Calculated properties

compound & case & theory & remark & NQCC C_Q for ²H [MHz] & η$_{Q}$ \\
\hline
amorphous InGaZnO4 & H atom (neighbours Ga at 1.60 Å (which has 3 O), Zn at 1.77 Å (3 O); nearest O at 2.64 and 2.73 Å) at interstitial H (charge -1; as H on metal; nearest metals Ga at 1.6 Å, Zn at 1.8 Å, Zn at 2.9 Å, Zn at 3.2 Å and Zn at 3.3 Å) & HSE06 on r²SCAN geometries & such values missed their lab check, which had only other elements; a learned potential made the glass; the structure isn't a minimum in HSE06; usually not the lowest form at this charge & 0.079 & 0.29 \\